Computed values

formula & symmetry & case & method & remark & result \\
\hline
B3 AlP & - & Mg-for-Al substitution (Mg$_{\mathrm{Al}}$) & DD-RSH-CAM & this charge state isn't settled & Mg–P nearest-neighbour bond length for charge 0 2.45 Å; off-center displacement of Mg (charge state 0) 0.00 Å \\
cubic In$_4$AsP$_3$ & P$\bar{4}$3m & interstitial Mg atom (Mg$_{\mathrm{i}}$), chemically ordered alloy & DD-RSH-CAM & - & Mg–P nearest-neighbour bond length for charge +2 2.54 Å \\